First-principles data

According to GGA-PBEsol, Mg2SeTe in P3m1 has a lowest Γ-point phonon frequency excluding acoustic modes (imaginary reported as negative) of 45.25 cm^-1, a direction-averaged optical dielectric constant of 5.272, an isotropically averaged refractive index n(λ → ∞) of 2.296 and a birefringence Δn (ne − no) of 0.036.

At the PET-MAD-S 1.6 (machine-learned potential) level, Rb2AuBr in Cmcm shows a lowest Γ-point phonon frequency excluding acoustic modes (imaginary reported as negative) of 21.65 cm^-1.